According to r2SCAN meta-GGA, N_i-Si_C in 4H-silicon carbide [P63mc] (4H polytype, +1 charge state, C site with 4 Si neighbors at 1.88–1.90 Å) (remark: such values missed their lab check; the frozen core may make Si's shifts 10 to 20% too large) has an initial-state chemical shift of the silicon 2p binding energy for one atom 3.4 Å from the centre of the defect, referenced to the perfect lattice of 0.71 eV, an initial-state chemical shift of the silicon 2p binding energy for one atom 3.6 Å from the centre of the defect, referenced to the perfect lattice of 0.34 eV, an initial-state chemical shift of the silicon 2p binding energy for one atom 3.7 Å from the centre of the defect, referenced to the perfect lattice of 0.46 eV and an initial-state chemical shift of the silicon 2p binding energy for one atom 4.3 Å from the centre of the defect, referenced to the perfect lattice of 1.09 eV.
According to r2SCAN meta-GGA, a Ta_i center in diamond cubic silicon (net charge -1 e) (remark: such values missed their lab check; one k-point can split like atoms by about 0.3 eV; the frozen core may make Si's shifts 10 to 20% too large) has an initial-state chemical shift of the silicon 2p binding energy for one atom 2.4 Å from the centre of the defect, referenced to the perfect lattice of 0.10 eV, an initial-state EB(defective) − EB(pristine) for Si 2p, averaged over 3 atoms 2.5 Å from the defect center of 0.10 eV, an initial-state EB(defective) − EB(pristine) for Si 2p, averaged over 6 atoms 2.8 Å from the defect center of -0.21 eV, an initial-state EB(defective) − EB(pristine) for Si 2p, averaged over 9 atoms 4.5 Å from the defect center of -0.23 eV and an initial-state EB(defective) − EB(pristine) for Si 2p, averaged over 3 atoms 4.7 Å from the defect center of -0.25 eV.
According to r2SCAN meta-GGA, V_O-Mg_Si in alpha-quartz silicon dioxide (net charge -2 e) (remark: such values missed their lab check; the frozen core may make Si's shifts 10 to 20% too large) has an initial-state chemical shift of the silicon 2p binding energy for one atom 2.0 Å from the centre of the defect, referenced to the perfect lattice of -3.17 eV, an initial-state chemical shift of the silicon 2p binding energy for one atom 3.3 Å from the centre of the defect, referenced to the perfect lattice of -2.55 eV, an initial-state ΔEB(Si 2p), defective minus perfect crystal, for a single atom 3.6 Å from the defect centre (lower signed value of 2 site types there) of -2.55 eV, an initial-state chemical shift of the silicon 2p binding energy, referenced to the perfect lattice, for the atom with the higher value of 2 distinct kinds lying 3.6 Å from the centre of the defect of -2.46 eV and an initial-state chemical shift of the silicon 2p binding energy for one atom 4.1 Å from the centre of the defect, referenced to the perfect lattice of -1.47 eV.
According to r2SCAN meta-GGA, C on N's site next to C on Si's site in beta-Si3N4 [P63/m] (charge +1, on the N site with 3 Si at 1.73 Å) (remark: such values missed their lab check; the frozen core may make Si's shifts 10 to 20% too large) has an initial-state EB(defective) − EB(pristine) for Si 2p, averaged over 2 atoms 3.5 Å from the defect center of 0.95 eV.